Simulation summary

With PBEsol, we obtain for SnS-structured monolayer PbSnSeTe with Sn and Se uppermost and Pb and Te lowermost (relaxed from a polar start) (remark: not checked against measurements) a unit-cell length along the armchair direction of 4.535 angstrom, a lattice parameter in the zigzag direction of 4.388 angstrom, an out-of-plane distance Δz between the two surface atomic planes of 3.00 angstrom, a cation off-centering along the armchair direction of 0.230 angstrom, a 2D polarisation P∥ parallel to the layer of 182 pC/m and an electrostatic potential offset of the upper vacuum from the lower vacuum of -0.285 V.